{"compound": "cubic double perovskite Ba₂CaMoO₆", "method": "r²SCAN+rVV10", "density ρ [g cm⁻³]": 5.76, "energy relative to the most stable decomposition products [meV atom⁻¹]": -49, "atomization energy per atom [eV atom⁻¹]": 5.99}